First-principles data

* In3GaAlP5 (Cm): HSE06 (remark: doubtful: it includes the strain energy of another functional's geometry) ΔE_mix vs. Imm2 Ga4AlP5 and Imm2 In4AlP5 7.598 meV atom⁻¹